r²SCAN+rVV10 run on Sb(NMe2)3 adsorbed on α-cristobalite SiO2(101) with 4.9 single silanols per nm², undissociated, 0.61 molecules/nm² (remark: at best metastable, as a reacted form is lower in r2SCAN+rVV10) finished: deformation energy of the surface = 0.36 eV, deformation energy of the adsorbate = 0.29 eV, ΔE_int of the deformed adsorbate and slab = -1.75 eV, E_ads,nl (nonlocal dispersion part of the adsorption energy) = -0.45 eV
r²SCAN+rVV10 run on tBuCOOH adsorbed on hydroxylated α-Al2O3(0001), with 15.3 bridging OH per nm², coverage 0.73 per nm², intact finished: deformation energy of the surface = 0.12 eV, deformation energy of the adsorbate = 0.21 eV, ΔE_int of the deformed adsorbate and slab = -1.44 eV, E_ads,nl (nonlocal dispersion part of the adsorption energy) = -0.31 eV
r²SCAN+rVV10 run on SF6 adsorbed on fluorinated monoclinic HfO2(001), with 7.6 bridging F per nm², coverage 0.95 per nm², intact (remark: one of several forms of this termination; the surface is metastable, as it has a lower form) finished: deformation energy of the surface = 0.03 eV, deformation energy of the adsorbate = 0.03 eV, ΔE_int of the deformed adsorbate and slab = -0.49 eV, E_ads,nl (nonlocal dispersion part of the adsorption energy) = -0.28 eV
r²SCAN+rVV10 run on BuSH adsorbed on Si(100)-(2×1), with one Cl on each dimer atom, coverage 0.85 per nm², intact finished: deformation energy of the surface = 0.00 eV, deformation energy of the adsorbate = 0.00 eV, ΔE_int of the deformed adsorbate and slab = -0.36 eV, E_ads,nl (nonlocal dispersion part of the adsorption energy) = -0.25 eV
r²SCAN+rVV10 run on RuO4 on TiN(111) covered by a full layer of O at the positions the next N atoms would take, undissociated, 1.08 molecules/nm² (remark: an idealized termination; a bond of the surface opens) finished: deformation energy of the surface = 4.45 eV, deformation energy of the adsorbate = 3.16 eV, ΔE_int of the deformed adsorbate and slab = -10.77 eV, E_ads,nl (nonlocal dispersion part of the adsorption energy) = -0.05 eV, zero-point energy change upon adsorption (ΔZPE) = -0.02 eV, highest harmonic wavenumber of the adsorbate = 968 cm⁻¹